Calculated properties

Calculations on calcium peroxide (I4/mmm) with MACE-MPA-0 (machine-learned potential) yield a formation energy per atom of -2.1 eV/atom. When it is measured, the formation enthalpy is -652.7 kJ/mol (298 K).
Calculations on ZrSnS₄ (C2/m) with rev-vdW-DF2 yield a mean atomic volume of 23 A^3/atom.
Calculations on ordered Sr₂Ag₂As₀.₅P₀.₅Bi (P3m1) (1/1 SL) with PET-MAD-S 1.6 (machine-learned potential) yield a stiffness matrix element C44 of 25.08 GPa, a VRH Poisson's ratio of 0.244, a polycrystalline longitudinal sound velocity of 3.490 km/s, a transverse elastic wave velocity in the polycrystal of 2.031 km/s and a Debye temperature from elastic constants of 223.2 K.
With optPBE-vdW, we obtain for InTe (P63/mmc) a DOS within ~0.4 eV of EF of 0.365 states/eV per atom.
With DFT-PBEsol, we obtain for CrWNi6 (P4/mmm) (1 + 1 superlattice) a formation energy per atom of 0.0 eV/atom.
Calculations on YLuBi2O8 (C2) (1 + 1 superlattice) with DFT-PBEsol (remark: doubtful) yield a static relative permittivity of 22.
With PET-OMat-S (machine-learned potential), we obtain for mercury indium sulfide (I4̄) a formation energy per atom of -0.5 eV/atom.
Calculations on a sheet of PbAt₂ (parallel-stacked bilayer with At directly above non-interfacial At) with HSE12 yield a theoretical band gap Eg of 2.7 eV.
With DFT-r2SCAN, we obtain for V₂FeRu (Pmmm) (3/3 SL) (remark: doubtful) a magnetic moment per atom of 0.2 μB per atom.
Calculations on SrPt₃C (P4mm) with DFT-PBEsol yield a bulk elastic modulus of 168 GPa.
With rev-vdW-DF2, we obtain for AgAuO₂ (P2/m) (1/1 SL) a theoretical band gap Eg of 0.0 eV.
With DFT-r2SCAN, we obtain for cadmium tin nitride (I4̄2d) an optical reflectivity at a wavelength of 589 nm of 20.71 %, a real part of the complex refractive index at 589 nm of 2.531, an extinction coefficient κ (λ = 589 nm) of 0.548, a real part of the complex refractive index at 193 nm of 2.066 and an extinction coefficient κ (λ = 193 nm) of 1.056.